HSE06 (relaxed in HSE06) run on F_O in amorphous In-Ga-Zn-O (In:Ga:Zn = 1:3:6), site mean, E_F set to the CBM, μ values = ½E(F2) and ½E(O2) (remark: a learned potential made the glass; not checked against measurements; some of its traps are shallow in r2SCAN, and may ionise in a larger cell) finished: formation energy (charge -1) = 0.45 eV
PBEsol (partly with r²SCAN force constants) + T-matrix and Boltzmann transport run on 3C-SiC [F-43m], B on C's site, charge -1, no free-carrier scattering, 1e20 defects/cm³ (remark: the same calculation in r2SCAN missed its lab check on dopants that give free carriers; the defect's scattering is probably a little low; the change in the bonds probably reaches beyond the atoms calculated) finished: lattice thermal conductivity at 300 K (free paths limited by boundaries to 20 nm) = 35.8 W/(m K), lattice thermal conductivity at 300 K (free paths limited by boundaries to 100 nm) = 102 W/(m K), lattice thermal conductivity at 300 K (free paths limited by boundaries to 1000 nm) = 239 W/(m K)